Calculated properties

## BaSr3Si6 (space group Amm2)
PET-OMat-S (machine-learned potential) results
remark: doubtful: the cell and its end members may not have kept one structure
energy of mixing from Sr2Si3 and Ba2Si3 in the Cmcm structure: -1.828 meV/atom